At the r²SCAN level, Hf2ZrRh (space group P4/mmm, no. 123) shows a field gradient Vzz (Hf) of 4.47 ×10²¹ V/m², a field gradient's asymmetry (Hf) of 0.00, a quadrupole coupling size (Hf) of 364 MHz, a highest NQR line (Hf) of 78.1 MHz, a field gradient Vzz (Zr) of 5.12 ×10²¹ V/m² and a field gradient's asymmetry (Zr) of 0.00.
At the r²SCAN level, ScPtSi3 (space group P2/m, no. 10) shows a reflectance (450 nm) of 49 %, a reflectance (550 nm) of 48 %, a reflectance (633 nm) of 49 % and a reflectance (650 nm) of 49 %.
At the r²SCAN level, AgAl2O2(PO4) (space group C2/c, no. 15) shows an electron density of states mass of 0.52 m_e, an effective density of conduction states at 300 K of 9.5e+18 per cm³, a distance to the next conduction band of 2.25 eV, a hole mass of 7.8 m_e, a hole density of states mass of 7.2 m_e and an effective density of valence states at 300 K of 4.8e+20 per cm³.
At the r2SCAN+rVV10 level, Tl2AsOF5 (space group I4mm, no. 107) shows a field gradient Vzz (Tl) of -12.0 ×10²¹ V/m², a field gradient's asymmetry (Tl) of 0.03, a field gradient Vzz (As) of -13.7 ×10²¹ V/m², a field gradient's asymmetry (As) of 0.00, a quadrupole coupling size (As) of 103 MHz and a highest NQR line (As) of 51.3 MHz.
At the r²SCAN level, La2PuS3 (space group P-3m1, no. 164) shows a magnetisation of 0.44 T and a spin polarisation at Fermi level of 17 %.
At the r²SCAN level, KInGe (space group P4/nmm, no. 129) shows a permittivity at 633 nm (ε1) of 5.5 and a permittivity at 633 nm (ε2) of 22.
According to r²SCAN, CaLaCo4B4 (space group P4/mmm, no. 123) has a quadrupole coupling size (La) of 125 MHz, a highest NQR line (La) of 26.7 MHz, a field gradient Vzz (Co) of 2.29 ×10²¹ V/m², a field gradient's asymmetry (Co) of 0.23, a quadrupole coupling size (Co) of 23.2 MHz and a highest NQR line (Co) of 4.95 MHz.
According to r²SCAN, Sc2N (space group R-3m, no. 166) has a colour CIELAB (L*) of 63, a colour CIELAB (a*) of 5, a colour CIELAB (b*) of 5 and a colour CIELAB (C*) of 7.
According to r2SCAN+rVV10, NbNiSe2 (space group P2_1/c, no. 14) has a volume of 19.4 Å³/atom.
According to r²SCAN, LaScPt2Al (space group I-4m2, no. 119) has a quadrupole coupling size (Sc) of 14.3 MHz, a highest NQR line (Sc) of 3.06 MHz, a field gradient Vzz (Al) of 0.19 ×10²¹ V/m², a field gradient's asymmetry (Al) of 0.00, a quadrupole coupling size (Al) of 0.659 MHz and a highest NQR line (Al) of 0.198 MHz.
According to r2SCAN+rVV10, Ca3GeAs4 (space group Pnma, no. 62) has a field gradient Vzz (Ge) of -2.81 ×10²¹ V/m², a field gradient's asymmetry (Ge) of 0.71, a quadrupole coupling size (Ge) of 13.3 MHz and a highest NQR line (Ge) of 2.13 MHz.
According to r2SCAN+U, VOF2 (space group Cc, no. 9) has an electrons per atom (filled shells, V 3d) of 2.9, a band centre from the valence band top (filled shells, V 3d) of -3.45 eV, an electrons per atom (filled shells, O 2p) of 4.6, a band centre from the valence band top (filled shells, O 2p) of -3.47 eV, an electrons per atom (filled shells, F 2p) of 5.6 and a band centre from the valence band top (filled shells, F 2p) of -4.65 eV.
According to r²SCAN, YCu9In2 (space group R-3m, no. 166) has a plasma frequency of 4.72 eV, a rms Fermi velocity of 5.56 ×10⁵ m/s, a resistivity times mean free path of 13.5 ×10⁻¹⁶ Ω m², a lowest plasma frequency of 4.45 eV, a highest plasma frequency of 5.22 eV and a resistivity times mean free path along best axis of 11.2 ×10⁻¹⁶ Ω m².
According to r²SCAN, SrZn3In9 (space group C2/m, no. 12) has a states at the Fermi level per eV per atom of its element (Sr 4d) of 0.32, a states at the Fermi level per eV per atom of its element (Zn 3d) of 0.009, a states at the Fermi level per eV per atom of its element (In 5s) of 0.11 and a states at the Fermi level per eV per atom of its element (In 5p) of 0.32.
According to r2SCAN + SOC, K2InGaO4 (space group I-4, no. 82) has a valence spin splitting of 0.00 meV and a conduction spin splitting of 0.00 meV.
According to r²SCAN, Ti2PdPtCu2In2 (space group P-4m2, no. 115) has an electrons per atom (filled shells, Cu 3d) of 9.7, a band centre from the Fermi level (filled shells, Cu 3d) of -3.21 eV, an electrons per atom (filled shells, In 5s) of 1.2, a band centre from the Fermi level (filled shells, In 5s) of -6.73 eV, an electrons per atom (filled shells, In 5p) of 2.7 and a band centre from the Fermi level (filled shells, In 5p) of -3.38 eV.